Computed values

(010)-oriented Cd3O2S surface in No. 9, slab thickness = 11.3 Å by HSE06 hybrid DFT -> electron affinity 4.93 eV